## AcZn2PN4 in I-42m
r2SCAN results
occupation n_3d per Zn atom: 9.9
Zn 3d-band center vs. VBM (occupied states): -6.54 eV
occupation n_6d per Ac atom: 1.6
Ac 6d-band center vs. VBM (occupied states): -3.75 eV
occupation n_5f per Ac atom: 0.5
Ac 5f-band center vs. VBM (occupied states): -3.24 eV